{"compound": "AgP2VS6", "space_group": "P2/c", "method": "BEEF-vdW", "electronic density of states near the Fermi level (within about 0.4 eV) [states/eV per atom]": 0.261, "spin polarization near E_F [%]": 67.84, "maximum atom-resolved spin moment [μ_B]": 1.807}
{"compound": "intermetallic CoCu4Al7", "space_group": "Cmm2", "method": "GGA-PBEsol", "electronic density of states near the Fermi level (within about 0.4 eV) [states/eV per atom]": 0.407}
{"compound": "Ag8SbP2", "space_group": "C2/m", "system": "keeping the Pd8SbP2 lattice", "method": "HSE", "electronic density of states near the Fermi level (within about 0.4 eV) [states/eV per atom]": 0.172}
{"compound": "V2Ti3Si4 (vanadium titanium silicide)", "space_group": "P21/c", "system": "+1.5% biaxial strain in (001), no Poisson relaxation", "method": "r²SCAN", "electronic density of states near the Fermi level (within about 0.4 eV) [states/eV per atom]": 0.508, "strain energy per atom [meV atom⁻¹]": 7.659, "average in-plane stress (σ_xx + σ_yy)/2 (tensile > 0) [GPa]": 5.638}
{"compound": "intermetallic Nb2MoAl", "space_group": "Pm-3m", "method": "GGA-PBEsol", "electronic density of states near the Fermi level (within about 0.4 eV) [states/eV per atom]": 0.781, "energy relative to the Fm-3m ordering [meV atom⁻¹]": -55.70}
{"compound": "ordered Sn0.375Si0.625C", "space_group": "P3m1", "system": "P = 1 GPa", "method": "SOGGA", "electronic density of states near the Fermi level (within about 0.4 eV) [states/eV per atom]": 0.185}
{"compound": "intermetallic MgZrRuRh", "space_group": "P4/nmm", "method": "HSE", "electronic density of states near the Fermi level (within about 0.4 eV) [states/eV per atom]": 0.326}
{"compound": "Ti2Ir2SiGe", "space_group": "P21/m", "system": "at 8 GPa", "method": "GAM", "electronic density of states near the Fermi level (within about 0.4 eV) [states/eV per atom]": 0.669}